Computed values

Within r2SCAN meta-GGA, carbon trapped by the cobalt vacancy in cobalt monosilicide (CoSi) (space group P213) (remark: not checked against measurements) is found to have a log₁₀(N_vac/N_host) for a trapped C fraction of 0.5 at T = 100 °C of -10.3, a log₁₀(N_vac/N_host) for a trapped C fraction of 0.5 at T = 400 °C of -5.9 and a log₁₀(N_vac/N_host) for a trapped C fraction of 0.5 at T = 800 °C of -3.9.

Within r2SCAN meta-GGA, carbon trapped by the aluminum vacancy in ruthenium monoaluminide (RuAl) (space group Pm-3m) (remark: not checked against measurements; the lone vacancy reconstructs, with one Ru atom moved from its own site to a site of Al) is found to have a log₁₀(N_vac/N_host) for a trapped C fraction of 0.5 at T = 100 °C of -14.9, a log₁₀(N_vac/N_host) for a trapped C fraction of 0.5 at T = 400 °C of -8.2 and a log₁₀(N_vac/N_host) for a trapped C fraction of 0.5 at T = 800 °C of -5.1.

Within r2SCAN meta-GGA, C at a vacancy trap site in molybdenum (Mo) (space group Im-3m) (remark: not checked against measurements) is found to have a log₁₀(N_vac/N_host) for a trapped C fraction of 0.5 at T = 100 °C of -22.9, a log₁₀(N_vac/N_host) for a trapped C fraction of 0.5 at T = 400 °C of -12.8 and a log₁₀(N_vac/N_host) for a trapped C fraction of 0.5 at T = 800 °C of -8.2.

Within RPBE on rescaled r²SCAN geometries, C trapped at a vacancy of Al in Al3Sc (space group Pm-3m) (remark: not checked against measurements) is found to have a log₁₀(N_vac/N_host) for a trapped C fraction of 0.5 at T = 100 °C of -2.2, a log₁₀(N_vac/N_host) for a trapped C fraction of 0.5 at T = 400 °C of -1.6 and a log₁₀(N_vac/N_host) for a trapped C fraction of 0.5 at T = 800 °C of -1.3.

Within r2SCAN meta-GGA, carbon trapped by the nickel vacancy in Ni2Al3 (space group P-3m1) (remark: not checked against measurements) is found to have a log₁₀(N_vac/N_host) for a trapped C fraction of 0.5 at T = 100 °C of -15.6, a log₁₀(N_vac/N_host) for a trapped C fraction of 0.5 at T = 400 °C of -8.8 and a log₁₀(N_vac/N_host) for a trapped C fraction of 0.5 at T = 800 °C of -5.7.

C at a vacancy trap site in elemental tantalum (Ta) (space group Im-3m) was studied in r²SCAN+rVV10 on rescaled r²SCAN geometries (remark: not checked against measurements), where its log₁₀(N_vac/N_host) for a trapped C fraction of 0.5 at T = 100 °C equals -7.0, its log₁₀(N_vac/N_host) for a trapped C fraction of 0.5 at T = 400 °C equals -4.3 and its log₁₀(N_vac/N_host) for a trapped C fraction of 0.5 at T = 800 °C equals -3.0.

Carbon trapped by the nitrogen vacancy in dititanium nitride (Ti2N) (space group P42/mnm) was studied in PBEsol on rescaled r²SCAN geometries (remark: not checked against measurements; the lowest interstitial has a host atom off its site, which may take a high barrier to reach; in the undisturbed crystal it would dissolve less, bind to vacancies much more strongly and perhaps move faster), where its log₁₀(N_vac/N_host) for a trapped C fraction of 0.5 at T = 100 °C equals -27.8, its log₁₀(N_vac/N_host) for a trapped C fraction of 0.5 at T = 400 °C equals -15.1 and its log₁₀(N_vac/N_host) for a trapped C fraction of 0.5 at T = 800 °C equals -9.2.

Within r2SCAN meta-GGA, carbon trapped by the nickel vacancy in nickel monoaluminide (NiAl) (space group Pm-3m) (remark: not checked against measurements) is found to have a log₁₀(N_vac/N_host) for a trapped C fraction of 0.5 at T = 100 °C of -6.8, a log₁₀(N_vac/N_host) for a trapped C fraction of 0.5 at T = 400 °C of -4.0 and a log₁₀(N_vac/N_host) for a trapped C fraction of 0.5 at T = 800 °C of -2.7.

Within RPBE on rescaled r²SCAN geometries, C trapped at a vacancy of Os in OsAl (space group Pm-3m) (remark: not checked against measurements) is found to have a log₁₀(N_vac/N_host) for a trapped C fraction of 0.5 at T = 100 °C of -4.2, a log₁₀(N_vac/N_host) for a trapped C fraction of 0.5 at T = 400 °C of -2.7 and a log₁₀(N_vac/N_host) for a trapped C fraction of 0.5 at T = 800 °C of -2.0.

Within r2SCAN meta-GGA, carbon trapped by the aluminum vacancy in titanium monoaluminide (TiAl) (space group P4/mmm) (remark: not checked against measurements; run without spin, though r2SCAN would give the crystal moments) is found to have a log₁₀(N_vac/N_host) for a trapped C fraction of 0.5 at T = 100 °C of -3.5, a log₁₀(N_vac/N_host) for a trapped C fraction of 0.5 at T = 400 °C of -2.2 and a log₁₀(N_vac/N_host) for a trapped C fraction of 0.5 at T = 800 °C of -1.7.

Within PBEsol on rescaled r²SCAN geometries, carbon trapped by the cobalt vacancy in cobalt monoaluminide (CoAl) (space group Pm-3m) (remark: not checked against measurements; run without spin, though r2SCAN would give the crystal moments) is found to have a log₁₀(N_vac/N_host) for a trapped C fraction of 0.5 at T = 100 °C of -5.8, a log₁₀(N_vac/N_host) for a trapped C fraction of 0.5 at T = 400 °C of -3.6 and a log₁₀(N_vac/N_host) for a trapped C fraction of 0.5 at T = 800 °C of -2.7.

C trapped at a vacancy of Ni in Ni3Al (space group Pm-3m) was studied in r2SCAN meta-GGA (remark: not checked against measurements; run without spin, though r2SCAN would give the crystal moments), where its log₁₀(N_vac/N_host) for a trapped C fraction of 0.5 at T = 100 °C equals -3.4, its log₁₀(N_vac/N_host) for a trapped C fraction of 0.5 at T = 400 °C equals -2.4 and its log₁₀(N_vac/N_host) for a trapped C fraction of 0.5 at T = 800 °C equals -1.9.

C at a vacancy trap site in nickel (Ni) (space group Fm-3m) (spin-polarized, FM order) was studied in PBEsol on rescaled RPBE geometries (remark: not checked against measurements), where its log₁₀(N_vac/N_host) for a trapped C fraction of 0.5 at T = 100 °C equals -2.6, its log₁₀(N_vac/N_host) for a trapped C fraction of 0.5 at T = 400 °C equals -1.8 and its log₁₀(N_vac/N_host) for a trapped C fraction of 0.5 at T = 800 °C equals -1.5.

Carbon trapped by the nickel vacancy in dinickel silicide (Ni2Si) (space group Pnma) (lowest-energy Ni site) was studied in PBEsol on rescaled r²SCAN geometries (remark: not checked against measurements), where its log₁₀(N_vac/N_host) for a trapped C fraction of 0.5 at T = 100 °C equals -7.1, its log₁₀(N_vac/N_host) for a trapped C fraction of 0.5 at T = 400 °C equals -4.4 and its log₁₀(N_vac/N_host) for a trapped C fraction of 0.5 at T = 800 °C equals -3.1.

Within r²SCAN+rVV10 on rescaled r²SCAN geometries, carbon trapped by the titanium vacancy in titanium monosilicide (TiSi) (space group Pnma) (remark: not checked against measurements) is found to have a log₁₀(N_vac/N_host) for a trapped C fraction of 0.5 at T = 100 °C of -6.7, a log₁₀(N_vac/N_host) for a trapped C fraction of 0.5 at T = 400 °C of -3.7 and a log₁₀(N_vac/N_host) for a trapped C fraction of 0.5 at T = 800 °C of -2.3.